First-principles data

1. Mn$_6$ZrO$_8$ (R$\bar{3}$m, #166): PBE+U net spin moment 0.00 μ_B/atom
2. AgFe2Al3O8 (R3m): r²SCAN net spin moment 0.00 μ_B/atom